Calculated properties

Task: estimate the PET-OMAD-S (machine-learned potential) result for D022 Al3Ti.
Answer: formation energy -0.41 eV/atom
In the lab, it shows a formation enthalpy of -146.4 kJ/mol (DO22, 298 K).

Task: estimate the PBEsol+D3 result for CuK2RbSe2 [I4/mmm].
Answer: formation energy -0.82 eV/atom

Task: estimate the PBEsol result for GaAlInScN4 [Cm].
Answer: formation energy -0.75 eV/atom

Task: estimate the r²SCAN+D3(BJ)-ATM result for YCdRbBr6 [P312].
Answer: formation energy -1.94 eV/atom